Computed values

* Ti2Pd2GaBi [I-42d]: DFT-r2SCAN Ga 4p orbital occupancy per atom 2.6, centroid of the occupied Ga 4p PDOS (E_VBM = 0) -2.08 eV, Bi 6s orbital occupancy per atom 1.7, centroid of the occupied Bi 6s PDOS (E_VBM = 0) -11.66 eV, Bi 6p orbital occupancy per atom 3.7, centroid of the occupied Bi 6p PDOS (E_VBM = 0) -3.30 eV
* Zr4GaN2 [Cmcm]: DFT-r2SCAN imaginary dielectric function ε_2 (interband only) at 0.5 eV 45, imaginary dielectric function ε_2 (interband only) at 0.75 eV 35, imaginary dielectric function ε_2 (interband only) at 1 eV 31, imaginary dielectric function ε_2 (interband only) at 1.25 eV 26, imaginary dielectric function ε_2 (interband only) at 1.5 eV 22, imaginary dielectric function ε_2 (interband only) at 2 eV 17